First-principles data

Task: estimate the r²SCAN result for CuPd₂Se₂ (space group Ibam, orthorhombic).
Answer: unscreened free-carrier plasma energy ħω_p 3.35 eV, smallest eigenvalue of the unscreened plasma frequency tensor 2.49 eV, lowest plasmon frequency 17.34 eV, −ε′/ε″ (633 nm) 0.32, solar-weighted absorptance of an optically thick sample 42 % and daylight transmittance of a 10 nm film 39 %

Q: What does r²SCAN give for Sc₄Ni₃Ga₁₆ (space group P4/mmm, tetragonal)?
A: The unscreened free-carrier plasma energy ħω_p is 3.53 eV, the smallest eigenvalue of the unscreened plasma frequency tensor is 2.48 eV, the lowest plasmon frequency is 14.85 eV, the solar-weighted absorptance of an optically thick sample is 38 %, the daylight transmittance of a 10 nm film is 14 % and the hyperbolic bandwidth is 0.00 eV.

Q: What does r²SCAN give for Y3Au4Ga4 (space group Immm)?
A: The unscreened free-carrier plasma energy ħω_p is 4.64 eV, the smallest eigenvalue of the unscreened plasma frequency tensor is 2.49 eV, the lowest plasmon frequency is 12.57 eV, the −ε′/ε″ (633 nm) is 0.41, the solar-weighted absorptance of an optically thick sample is 39 % and the daylight transmittance of a 10 nm film is 37 %.

Task: estimate the r²SCAN result for Y₃Ag₂Ga₉ (space group Immm, orthorhombic).
Answer: unscreened free-carrier plasma energy ħω_p 4.29 eV, smallest eigenvalue of the unscreened plasma frequency tensor 3.85 eV, lowest plasmon frequency 14.07 eV, solar-weighted absorptance of an optically thick sample 38 %, daylight transmittance of a 10 nm film 15 % and hyperbolic bandwidth 0.00 eV

Task: estimate the r²SCAN result for ScZr₂Ru₅Si₂ (space group P4/mbm, tetragonal).
Answer: unscreened free-carrier plasma energy ħω_p 2.37 eV, lowest plasmon frequency 20.49 eV, solar-weighted absorptance of an optically thick sample 48 %, daylight transmittance of a 10 nm film 19 %, hyperbolic bandwidth 0.00 eV and average imaginary part of the interband relative permittivity (800–2500 nm) 22

Q: What does r²SCAN give for HfTiSi₂As₂ (space group P4mm, tetragonal)?
A: The unscreened free-carrier plasma energy ħω_p is 4.71 eV, the smallest eigenvalue of the unscreened plasma frequency tensor is 2.47 eV, the lowest plasmon frequency is 19.56 eV, the solar-weighted absorptance of an optically thick sample is 48 %, the daylight transmittance of a 10 nm film is 24 % and the hyperbolic bandwidth is 0.00 eV.

Task: estimate the r2SCAN+U result for Sr₂MnRhO₆ (space group I4/m, tetragonal).
Answer: unscreened free-carrier plasma energy ħω_p 2.65 eV, smallest eigenvalue of the unscreened plasma frequency tensor 2.20 eV, lowest plasmon frequency 1.34 eV, width of the transparent region above the plasmon frequency 0.00 eV, solar-weighted absorptance of an optically thick sample 68 % and daylight transmittance of a 10 nm film 56 %

Task: estimate the r²SCAN result for La2RhAu (space group Amm2).
Answer: unscreened free-carrier plasma energy ħω_p 4.09 eV, smallest eigenvalue of the unscreened plasma frequency tensor 3.47 eV, lowest plasmon frequency 11.29 eV, −ε′/ε″ (633 nm) 0.16, solar-weighted absorptance of an optically thick sample 43 % and daylight transmittance of a 10 nm film 28 %

Task: estimate the r²SCAN result for Hf₃TiPt₄ (space group Pm, monoclinic).
Answer: unscreened free-carrier plasma energy ħω_p 3.06 eV, smallest eigenvalue of the unscreened plasma frequency tensor 2.77 eV, lowest plasmon frequency 13.76 eV, solar-weighted absorptance of an optically thick sample 48 %, daylight transmittance of a 10 nm film 24 % and hyperbolic bandwidth 0.00 eV

Task: estimate the r²SCAN result for TaSiAs (space group P4/nmm, tetragonal).
Answer: unscreened free-carrier plasma energy ħω_p 2.84 eV, smallest eigenvalue of the unscreened plasma frequency tensor 2.70 eV, lowest plasmon frequency 21.50 eV, solar-weighted absorptance of an optically thick sample 52 %, daylight transmittance of a 10 nm film 22 % and hyperbolic bandwidth 0.00 eV

Q: What does r²SCAN give for Nb2PdPt (space group Cmmm)?
A: The unscreened free-carrier plasma energy ħω_p is 6.43 eV, the smallest eigenvalue of the unscreened plasma frequency tensor is 6.34 eV, the lowest plasmon frequency is 13.16 eV, the −ε′/ε″ (633 nm) is 0.41, the solar-weighted absorptance of an optically thick sample is 34 % and the daylight transmittance of a 10 nm film is 19 %.

Task: estimate the r²SCAN result for ScNiGa (space group Pnma, orthorhombic).
Answer: unscreened free-carrier plasma energy ħω_p 4.17 eV, smallest eigenvalue of the unscreened plasma frequency tensor 3.04 eV, lowest plasmon frequency 6.39 eV, −ε′/ε″ (633 nm) 0.01, solar-weighted absorptance of an optically thick sample 41 % and daylight transmittance of a 10 nm film 25 %